Calculations on the (100) surface plane of Rb2MgCl2I2 (I4/mmm, no. 139) (thickness t = 7.6 Å) with HSE06 hybrid DFT yield an ionization potential of 5.85 eV.

Calculations on the (10-10) surface plane of FeNi2 (P-62m, no. 189) (thickness t = 17.6 Å) with MS-PBEl (remark: doubtful: it includes the strain energy of another functional's geometry) yield a surface energy of 2.21 J/m².

Calculations on the (100) surface plane of CrB-type LaGa (thickness t = 4.5 Å) with HSE06 hybrid DFT yield a density of states within about 0.2 eV of the Fermi level of 1.022 states/eV per atom.

Calculations on the point defect Sb(Ge) in Zr5TaGe4 (P4/m, no. 83) (sublattice concentration 1/12) with HSE06 hybrid DFT yield a density of states within about 0.4 eV of the Fermi level of 0.483 states/eV per atom.